Calculations on Pd₃NiSb₈ (R-3) with SevenNet-0 (machine-learned potential) yield an elastic constant C44 of 11.10 GPa, a Poisson's ratio (Hill average) of 0.437, a longitudinal speed of sound in a polycrystal of 3.556 km/s, a transverse speed of sound in a polycrystal of 1.191 km/s and an elastic Debye temperature of 141.8 K.